According to r2SCAN, inverse Heusler Mn2NiGa (space group No. 216) has a mean Bader basin volume (Mn) of 12.0 Å³, a mean Bader basin volume (Ni) of 13.6 Å³ and a mean Bader basin volume (Ga) of 14.2 Å³.
At the r2SCAN level, Y5ScS6 (space group No. 12) shows a mean Bader basin volume (Y) of 15.1 Å³, a mean Bader basin volume (Sc) of 11.5 Å³ and a mean Bader basin volume (S) of 26.6 Å³.